At the r²SCAN level, InPd₂Se₃ (#164) shows a centroid of the occupied Se 4p PDOS (E_F = 0) of -3.76 eV. According to r²SCAN, AuHf₄C₂As (#187) has a centroid of the occupied As 4s PDOS (E_F = 0) of -11.34 eV, an As 4p PDOS per atom integrated over occupied states of 3.7 and a centroid of the occupied As 4p PDOS (E_F = 0) of -3.30 eV. At the r²SCAN+rVV10 level, La2SiAs (Cmcm) shows a centroid of the occupied As 4s PDOS (E_F = 0) of -10.21 eV, an As 4p PDOS per atom integrated over occupied states of 3.7 and a centroid of the occupied As 4p PDOS (E_F = 0) of -2.29 eV. According to r²SCAN+rVV10, MgBiBa₂Se₅ (#36) has a centroid of the occupied Se 4p PDOS (E_F = 0) of -1.45 eV. According to r²SCAN+rVV10, La₅CaTe₆ (#12) has a centroid of the occupied Te 5p PDOS (E_F = 0) of -3.98 eV. At the r²SCAN+rVV10 level, Sn₂TeSe (#166) shows a centroid of the occupied Te 5p PDOS (E_F = 0) of -3.38 eV, a Se 4p PDOS per atom integrated over occupied states of 4.5 and a centroid of the occupied Se 4p PDOS (E_F = 0) of -3.73 eV. At the r²SCAN+rVV10 level, Bi₄SnSr (#12) shows a centroid of the occupied Bi 6p PDOS (E_F = 0) of -2.60 eV. According to r²SCAN+rVV10, Y₅AsSe₅ (#12) has a centroid of the occupied Se 4p PDOS (E_F = 0) of -4.30 eV. According to r²SCAN+rVV10, SnSbAs₂ (#8) has a centroid of the occupied Sb 5p PDOS (E_F = 0) of -3.83 eV, an As 4s PDOS per atom integrated over occupied states of 1.7, a centroid of the occupied As 4s PDOS (E_F = 0) of -10.93 eV, an As 4p PDOS per atom integrated over occupied states of 3.5 and a centroid of the occupied As 4p PDOS (E_F = 0) of -3.40 eV. According to r²SCAN+rVV10, MnBaP₂Se₈ (#147) has a centroid of the occupied Se 4p PDOS (E_F = 0) of -2.67 eV. According to r²SCAN, UCu₃K₂S₅ (#63) has a centroid of the occupied U 5f PDOS (E_F = 0) of -1.10 eV, a S 3p PDOS per atom integrated over occupied states of 4.8 and a centroid of the occupied S 3p PDOS (E_F = 0) of -3.40 eV. According to r²SCAN+rVV10, Cr₂GaTe₄ (#227) has a centroid of the occupied Te 5s PDOS (E_F = 0) of -11.91 eV, a Te 5p PDOS per atom integrated over occupied states of 4.4 and a centroid of the occupied Te 5p PDOS (E_F = 0) of -3.44 eV. At the r²SCAN level, Cu₃SbSe₄ (#31) shows a centroid of the occupied Se 4p PDOS (E_F = 0) of -3.92 eV. According to r²SCAN, Hf₄GeC₂As (#187) has a centroid of the occupied C 2p PDOS (E_F = 0) of -3.61 eV, an As 4s PDOS per atom integrated over occupied states of 1.5, a centroid of the occupied As 4s PDOS (E_F = 0) of -11.33 eV, an As 4p PDOS per atom integrated over occupied states of 3.7 and a centroid of the occupied As 4p PDOS (E_F = 0) of -3.28 eV. According to r²SCAN, InDy₃C (#221) has a centroid of the occupied C 2p PDOS (E_F = 0) of -1.89 eV.